First-principles data

Crystal & System & Functional & Core-level Pt 4f7/2 binding energy (from the Fermi level, calibrated to one measured line) [eV] & Core-level Pt 4f7/2 binding-energy shift (relative to the substrate's own line) [eV] \\
\hline
uncovered (111) face of platinum & surface Pt atom (bonded to 9 Pt; level with the surface's top heavy atom; one of 16 alike) & RPBE ΔSCF on r2SCAN+rVV10 geometries & 70.70 & -0.36 \\